Computed values

CaGa2O4 [#14], (111) face by r2SCAN meta-GGA => surface energy per unit area 1.26 J/m2
CdAs2 [Pna21], (100) surface by r2SCAN meta-GGA => surface energy per unit area 0.35 J/m2